| compound | space group | method | result |
|---|---|---|---|
| BaCu5ZnP2 | P4/mmm | r2SCAN meta-GGA | C11 180 GPa; C12 4.5 GPa; C13 68.8 GPa; C33 119 GPa; C44 42.3 GPa; C66 14.0 GPa |
| Nb$_8$Co | I4/mmm, no. 139 | r2SCAN meta-GGA | C11 259 GPa; C12 147 GPa; C13 130 GPa; C33 261 GPa; C44 38.8 GPa; C66 42.2 GPa |
| Ca3YMn4O12 | #6 | r²SCAN+U | C44 121 GPa; C55 76.5 GPa; C66 106 GPa; C15 5.1 GPa; C25 -1.8 GPa; C35 3.6 GPa |
| MgPtSn2 | Cmcm | r2SCAN meta-GGA | C44 18.1 GPa; C55 27.6 GPa; C66 2.4 GPa |